vdW-DF2 run on PbMgSSe (C2/m) finished: hole conductivity effective mass (directional harmonic mean) = 0.443 m_e
N12 run on MgCaNa2As2 (P-4m2) (remark: doubtful) finished: hole conductivity effective mass (directional harmonic mean) = 1.988 m_e
DFT (LDA) run on Ag2HSeI (P2_1/m) (remark: doubtful: the gap is so narrow that the bands may be inverted) finished: hole conductivity effective mass (directional harmonic mean) = 0.270 m_e
DFT-PBEsol run on YInS3 (R3c) (remark: doubtful) finished: hole conductivity effective mass (directional harmonic mean) = 1.228 m_e
DFT-r2SCAN run on MgZnIn4O8 (R3m) (remark: doubtful) finished: hole conductivity effective mass (directional harmonic mean) = 1.533 m_e
r2SCAN+D3(BJ) run on WLu3Y3O12 (R3) (remark: doubtful) finished: hole conductivity effective mass (directional harmonic mean) = 2.312 m_e
DFT-r2SCAN run on Cd3MgS2Te2 (R3m) finished: hole conductivity effective mass (directional harmonic mean) = 0.320 m_e
DFT-r2SCAN run on GaHg2LiTe4 (I-42m) finished: hole conductivity effective mass (directional harmonic mean) = 0.193 m_e
vdW-DF3-opt2 run on AuRbH2I4 (I222) finished: hole conductivity effective mass (directional harmonic mean) = 0.963 m_e
DFT-PBEsol run on Al2RuZr (F-43m) finished: hole conductivity effective mass (directional harmonic mean) = 0.446 m_e, Voigt–Reuss–Hill shear modulus = 41.01 GPa, aggregate Young's modulus Y (VRH) = 113.3 GPa, elastic constant C11 = 171.8 GPa, elastic constant C12 = 152.3 GPa
rVV10 run on ZnSeSC2O6F6 (R3) (remark: doubtful) finished: hole conductivity effective mass (directional harmonic mean) = 3.008 m_e
DFT-HSE06 run on Sn5SSe2Te2 (R3m) (remark: doubtful) finished: hole conductivity effective mass (directional harmonic mean) = 1.192 m_e
DFT-r2SCAN run on AgCu3Cl4 (I-42m) finished: hole conductivity effective mass (directional harmonic mean) = 1.043 m_e
DFT-PBEsol run on GaInZnTe4 (I-4) finished: hole conductivity effective mass (directional harmonic mean) = 0.166 m_e, Voigt–Reuss–Hill shear modulus = 18.94 GPa, aggregate Young's modulus Y (VRH) = 47.62 GPa, elastic constant C11 = 49.04 GPa, elastic constant C12 = 26.32 GPa
r2SCAN+D3(BJ)-ATM run on HgLi2SiS3Te (Cm) finished: hole conductivity effective mass (directional harmonic mean) = 0.975 m_e
DFT (LDA) run on Zn3HgS2Se2 (Cmm2) finished: hole conductivity effective mass (directional harmonic mean) = 0.213 m_e
DFT-r2SCAN run on YLa3B4S12 (Pm) finished: hole conductivity effective mass (directional harmonic mean) = 1.271 m_e
HLE16 run on RbAgSe (P63/mmc) finished: hole conductivity effective mass (directional harmonic mean) = 0.394 m_e
DFT-r2SCAN run on AcNaTe2 (P6_3/mmc) finished: hole conductivity effective mass (directional harmonic mean) = 0.577 m_e
r2SCAN+rVV10 run on Bi3AsSe3Te3 (R3m) finished: hole conductivity effective mass (directional harmonic mean) = 0.247 m_e
r2SCAN+D3(BJ) run on Rh2Cl2I3Br (P1) (remark: doubtful) finished: hole conductivity effective mass (directional harmonic mean) = 2.389 m_e
SG4 run on LiNa3Cs2AsP (Pm) (remark: doubtful) finished: hole conductivity effective mass (directional harmonic mean) = 0.987 m_e
r2SCAN+D3(BJ) run on Hf2PtSe3STe2 (Cm) finished: hole conductivity effective mass (directional harmonic mean) = 0.279 m_e, energy of mixing ΔE_mix (reference states: Hf2PtSe4Te2 and Hf2PtS4Te2, both in space group Cm) = 11.32 meV per atom
DFT-r2SCAN run on Au2NaKSe2 (Amm2) finished: hole conductivity effective mass (directional harmonic mean) = 0.785 m_e
DFT-r2SCAN run on Lu2SrS2H4 (I4/mmm) finished: hole conductivity effective mass (directional harmonic mean) = 0.523 m_e
DFT-r2SCAN run on SnCdSr4P2As2 (Pm) (remark: doubtful) finished: hole conductivity effective mass (directional harmonic mean) = 0.342 m_e
DFT-PBEsol run on VCsOBr3Cl (P1) (remark: doubtful) finished: hole conductivity effective mass (directional harmonic mean) = 1.837 m_e
DFT-PBEsol run on KSbSe2 (C2/c) finished: hole conductivity effective mass (directional harmonic mean) = 1.205 m_e, Voigt–Reuss–Hill shear modulus = 7.93 GPa, aggregate Young's modulus Y (VRH) = 20.35 GPa, Poisson's ratio (Voigt–Reuss–Hill average) = 0.283, isotropic aggregate VP = 2.518 km/s
DFT-PBEsol run on ZnCsSbBr4Cl2 (C2) finished: hole conductivity effective mass (directional harmonic mean) = 5.879 m_e, Voigt–Reuss–Hill shear modulus = 4.47 GPa, aggregate Young's modulus Y (VRH) = 12.12 GPa, maximum phonon frequency at Γ (simulation cell) = 225.4 cm⁻¹, energy of mixing ΔE_mix (reference states: CsZnSbCl6 and CsZnSbBr6, both in space group P312) = -0.174 meV per atom, Poisson's ratio (Voigt–Reuss–Hill average) = 0.357
DFT-r2SCAN run on NbTlO4 (P2/c) (remark: doubtful) finished: hole conductivity effective mass (directional harmonic mean) = 1.399 m_e
r2SCAN+D4 run on AlGa2PO7 (Cm) (remark: doubtful) finished: hole conductivity effective mass (directional harmonic mean) = 2.539 m_e
r2SCAN+D3(BJ)-ATM run on Al2MgSeS3 (Cm) (remark: doubtful) finished: hole conductivity effective mass (directional harmonic mean) = 0.909 m_e